First-principles data

Task: estimate the PBE0-D3(BJ)//ωB97X-D3(BJ) result for the gas-phase ion-pair formation e⁻ + SiH2(SiMe3) → SiH(SiMe3)⁺ + H⁻ + e⁻ (remark: not checked against measurements).
Answer: thermochemical threshold energy at 0 K 9.83 eV

Task: estimate the RPBE result for the Σ29 (423)[11-2] symmetric tilt grain boundary in CsCl-type RhAl (remark: not checked against measurements).
Answer: grain boundary energy 1.364 J/m²

Q: What does rev-vdW-DF2 give for lone Ni atom on a substrate-free pristine 1H-NbS₂ single layer (remark: not checked against measurements)?
A: The barrier to pass through the sheet from where it lands is 2.43 eV.

Task: estimate the r2SCAN+rVV10 result for the band of the O-H stretch of OH bonded to two Hf (the 2nd highest in wavenumber of 3 such; 2 modes per cell) on amorphous HfO2 with 6.7 OH per nm² (1.2 nm² cell) (remark: such values missed their lab check in r2SCAN+rVV10; one small patch, and a learned potential made the glass).
Answer: harmonic wavenumber (intensity-weighted mean) 3813 cm-1, anharmonic wavenumber (Morse estimate) 3626 cm-1 and harmonic wavenumber with D in place of H 2776 cm-1

Task: estimate the r2SCAN result for Mo(110)/bcc-Ta(110) (coincidence interface, interfacial solute: Ti) (one solute atom per 0.63 nm², matched at 9:8 surface cells, rotated by 19.5°, Ta strained by 1.1% and 1.1%) (remark: not checked against measurements; an idealized interface, with no sites tried inside the Ta; an atom of the conductor has entered the other material).
Answer: free-surface segregation energy from a substitutional site in bulk Mo (negative if bound) (solute on the Mo fracture surface) -0.11 eV

Q: What does r2SCAN+rVV10 give for the reaction N-H* + Ru(tmm)(CO)3 → N-Ru(CO)3(tmm·H)* (Ru(tmm)(CO)3 = tricarbonyl(trimethylenemethane)ruthenium) at a full inhibitor layer of hexafluoroacetylacetone (enol) (bound by Hhfac + NH2* → C5HO2F6* + NH3; 1.7 per nm²) on amorphous Si₃N₄ with surface densities of 4.3 NH₂ and 4.3 NH per nm² (1.16 nm² cell) (remark: not checked against measurements; from a constrained structure, not a true saddle; its edge-sharing tetrahedra may be unusually reactive; one patch of a glass that a learned potential made; the slab has a lower form)?
A: The transition-state energy (relative to the separated reactants) is 2.29 eV, the activation barrier (from the adsorbed state) is 2.85 eV and the shift of the transition-state energy by the inhibitor (inhibited less uninhibited surface, each at its best site) is 1.92 eV.

Q: What does rev-vdW-DF2 give for AlCl3 adsorbed on Al-terminated θ-CuAl2(001) precovered with 15.7 Al per nm² (1.46 nm² cell) (remark: this method missed its lab check on clean surfaces)?
A: The adsorption energy (negative if bound) is -1.65 eV and the change in adsorption energy from the clean surface (positive if weaker) is 0.18 eV.

Task: estimate the optB88-vdW//r2SCAN+rVV10 result for the reaction [C4H7O]* + Mo(PhEt)2 → [C4H7O]Mo(PhEt)* + PhEt (Mo(PhEt)2 = bis(ethylbenzene)molybdenum) at a full inhibitor layer of butanal (bound by butanal → C4H7O* + ½ H2; 5.6 per nm²) on clean TiN(100) (1.78 nm² cell) (remark: not checked against measurements; the separated products may be too high).
Answer: reaction energy (from the separated reactants to the separated products) 1.57 eV